Calculated properties

According to r²SCAN+rVV10, the reaction O-H* + GaCl3 → O-GaCl2* + HCl on amorphous HfO2 surface bearing 6.7 OH groups per nm² (cell footprint 1.19 nm²) (remark: this method missed its lab check on barriers; a lower path may exist; one patch of a glass that a learned potential made; the products lie above the transition state; the saddle covers only an earlier part of the step) has an apparent activation energy relative to the separated reactants of -1.22 eV.
At the transition-state theory on rev-vdW-DF2//r²SCAN+rVV10 level, the reaction MoF6 → MoF5* + F* at a full inhibitor layer of acetic acid (bound by AcOH → C2H3O2* + ½ H2; 5.6 per nm²) on clean (100)-oriented TiN surface (cell footprint 1.78 nm², gas pressure set to 10 Pa) (remark: not checked against measurements; each molecule is taken to wait as the bound ion; from a constrained structure, not a true saddle; other bonds change too; the inhibitors move aside, over an unknown barrier; the top may be a constrained point on the way into the layer; with estimated vibrations) shows a log10 of the back-reaction rate constant in s⁻¹ at 400 °C of 1.0.
At the rev-vdW-DF2//r²SCAN+rVV10 level, H2 adsorbed on a full inhibitor layer of 1,3-dimethylimidazol-2-ylidene (bound by IMe → C5H7N2* + ½ H2; 3.8 per nm²) on bare (0001) face of ruthenium (cell footprint 1.57 nm²) (remark: r2SCAN+rVV10 missed its lab check on layers' densities and losses) shows a molecular adsorption energy (negative if bound) of -0.06 eV.
According to r²SCAN+rVV10, the reaction O-H* + NiCp2 → O-Ni(C5H5)* + CpH (NiCp2 = bis(cyclopentadienyl)nickel) on methylated amorphous SiO2 (a model of SiOCH), with 2.8 Si-CH3 and 1.4 OH per nm² (1.45 nm² cell) (remark: one patch of a glass that a learned potential made; the slab may have a lower form) has a product-state length of the newly formed Ni–O bond of 1.77 Å.
At the r²SCAN+rVV10 level, the reaction [C6H6N]* + Hf(MeCp)2Me(OMe) → Me* + [C6H6N]Hf(MeCp)2(OMe)* (Hf(MeCp)2Me(OMe) = methoxo(methyl)bis(methylcyclopentadienyl)hafnium) at a full inhibitor layer of aniline (bound by aniline → C6H6N* + ½ H2; 2.7 per nm²) on bare (110) face of tungsten (cell footprint 1.48 nm²) (remark: not checked against measurements; an unconfirmed saddle) shows an apparent activation energy relative to the separated reactants of 0.42 eV and a surface reaction barrier starting from the adsorbed state of 1.42 eV.